DFT-r2SCAN predicts that Co3FeNi2P4 [Pm] (remark: doubtful: it includes the strain energy of another functional's geometry) has a ΔE_mix vs. Pmm2 Co3Ni3P4 and Pmm2 Co3Fe3P4 of -13.09 meV atom⁻¹.